Calculated properties

Within r2SCAN with HSE06 band edges, Cl on O's site in Bi2MgO4 (space group C2/m) (site 4i at 0.38 0 0.55, in the growth that favours it most) is found to have a defect formation energy ΔHD,q (q = +1, EF = EV) of -0.44 eV, a defect formation energy ΔHD,q (q = 0, EF = EV) of 2.46 eV and a defect formation energy ΔHD,q (q = -1, EF = EV) of 5.46 eV.
Within r2SCAN with HSE06 band edges, F replacing O in lithium niobate-type magnesium titanate (at the chemical potential limit most favorable to the defect) (remark: further charges may be stable) is found to have a defect formation energy ΔHD,q (q = +1, EF = EV) of -3.47 eV and a defect formation energy ΔHD,q (q = 0, EF = EV) of 0.65 eV.